Computed values

Rh (space group Fm-3m, cubic), Br_i, energetically preferred site, Br with 6 neighboring Rh, referenced to Br2 gas / PBEsol on rescaled r2SCAN geometries (remark: not checked against measurements; the small cell strains the interstitial, raising its energy) / solution energy without ZPE correction 7.13 eV / dissolution energy with r2SCAN zero-point correction 7.18 eV
Al(CH3)2Cl2(ads) → Al(CH3)2Cl(ads) + Cl(ads) on Al-terminated Al3Ti(110) / r2SCAN+rVV10//rev-vdW-DF2 (remark: this method puts whole depositions too far uphill; an adsorbate has partly split) / energy change of the surface reaction, each species adsorbed on its own 0.12 eV
amorphous multicomponent oxide with In, Ga and Zn cations in a mole ratio of 5:1:6, O atom (bonded to 4 Zn at 1.91 to 2.34 Å), undefected host, quenched structure no. 1 / r2SCAN with semicore states (remark: such values missed their lab check; a learned potential made the glass) / ¹⁷O quadrupolar coupling constant C_Q 4.57 MHz
a-InZnO (In:Zn = 1:1), In atom (bonded to 6 O at 2.12 to 2.34 Å) (the higher in coupling of 2 such), undefected host, quenched structure no. 4 / r²SCAN (remark: such values missed their lab check, which had only other elements; a learned potential made the glass; the sign means little, as η is near 1) / ¹¹⁵In NMR quadrupolar coupling parameter C_Q 197 MHz / electric field gradient asymmetry parameter 0.91
reaction Ru(Me-amd)* + H* → Ru* + HMe-amd* on Ru/Si-terminated CsCl-type RuSi(110), HMe-amd: N,N'-dimethylacetamidine, Me-amd: N,N'-dimethylacetamidinate / r2SCAN+rVV10//rev-vdW-DF2 (remark: the same calculation in rev-vdW-DF2 missed its lab check; only an estimate, as no saddle converged) / Ea relative to separately adsorbed reactants 1.22 eV
W(110) with 8.0 F per nm² on its terrace, etch step *WOF + *F → WOF2(g) (the W is an adatom, and takes F from the terrace), 1.13 nm² cell / rev-vdW-DF2//r2SCAN+rVV10 (remark: not checked against measurements; other bonds change too; the product is barely a minimum) / ΔEr for forming the adsorbed products, before they desorb 0.81 eV
monoclinic ZrO2 (space group P21/c), N on O's site next to interstitial H, in its lowest form at each charge / r²SCAN (remark: not checked against measurements) / trace of the relaxation volume tensor for q = +2, EF at the VBM 2.9 Å3 / relaxation volume for q = +2, EF at the CBM 3.1 Å3 / dE_f/dε_∥ ((001) biaxial strain, tension positive, charge state +2, EF = E_VBM) -26 meV/% / strain sensitivity of the charged-state formation energy at the VBM, q = +2, uniaxial tensile stress along [100], signed per unit tensile strain 24 meV/%
Ir(111)-(2×2)-O (θ = 1/4, fcc sites), Cl atom (bonded to Mo, and to Ir of the surface; one of 2 alike) of intact adsorbed MoO2Cl2, adsorption density 0.98 nm⁻² / r2SCAN on r2SCAN+rVV10 geometries (remark: a bond of the surface opens) / ground-state q_Bader(Cl) -0.43 e / Bader atomic charge q(Cl) in the core-hole final state, hole charge counted 0.04 e / number of electrons gained by the adsorbate on core-hole formation from Bader analysis, which overestimates the charge transfer 0.61
amorphous multicomponent oxide with In, Ga and Zn cations in a mole ratio of 3:1:1, Ga atom (bonded to 5 O; 3.71 Å from the defect) at an O vacancy (charge +2; the missing O was bonded to 3 In; nearest metals In at 2.2 Å, In at 2.2 Å, In at 2.7 Å, In at 3.4 Å and In at 3.6 Å) / r²SCAN (remark: such values missed their lab check; a learned potential made the glass; includes a lasting rearrangement of the glass) / ⁷¹Ga quadrupole coupling constant (C_Q) -17.6 MHz / electric field gradient asymmetry parameter 0.82
beta-Si3N4, C_N–Vac_N, most stable geometry for each charge state / DD-r2SCAN (remark: not checked against measurements) / (0/2+) CTL above the VBM 1.62 eV / dε(+2/0)/dP, referenced to the VBM -25 meV/GPa / linear pressure coefficient of E_CBM − ε(+2/0) 39 meV/GPa
amorphous InGaZnO4 with a low mass density of 4.75 g cm⁻³, Zn atom (bonded to 4 O; 3.63 Å from the defect) at an O vacancy holding one H (charge -1; as H on metal; the missing O was bonded to 2 In, 1 Ga and 1 Zn; nearest metals Zn at 2.1 Å, Ga at 2.2 Å, In at 2.6 Å, Ga at 3.2 Å and In at 3.2 Å) / r²SCAN (remark: not checked against measurements; a learned potential made the glass; it may ionize in a larger cell; metals trap two of the electrons, and in HSE06 such forms are almost never as stable as charge +1; includes a lasting rearrangement of the glass; without the cell's charged background, about 0.2 eV higher per unit of positive charge; with the core hole its sign may differ) / Zn 1s binding energy shift in the initial-state approximation, relative to the Zn mean in the pristine film -0.39 eV / initial-state chemical shift of the Zn 1s XPS binding energy from the same atom's defect-free value -0.45 eV
rutile GeO2, F_O–Vac_Ge, charge -2, spin 1/2, about Cs symmetry, nucleus: Ge with 6 O at 1.74 to 1.97 Å, 1.91 Å from the atom with the most spin / r2SCAN on HSE06 geometries (remark: the isotropic part lacks core polarization) / ⁷³Ge isotropic HF parameter a 10.6 MHz / anisotropic ⁷³Ge hyperfine coupling constant b (A∥ = a + 2b) 0.34 MHz